DFT results

Compound  Case  Functional  Remark  log10 of the ratio of the uptake rate on W(110) to that on SiOCH at 250 °C  log10 of the ratio of the uptake rate on W(110) to that on SiOCH at 350 °C
bare W(110) versus methylated amorphous SiO2 (a model of SiOCH), with 2.8 Si-CH3 and 1.4 OH per nm²  initial uptake of bis(ethylcyclopentadienyl)ruthenium with no inhibitor, precursor at 10 Pa  transition-state theory on optB88-vdW//r²SCAN+rVV10 (no better than guessing on published processes)  r2SCAN+rVV10 missed its lab check on sticking probabilities; first steps on ideal surfaces, not a film's selectivity; one patch of a glass that a learned potential made; the slab may have a lower form; this approach missed its lab check on selectivity; uptake on SiOCH may be too high; uptake on W(110) may be too high  14.7  12.4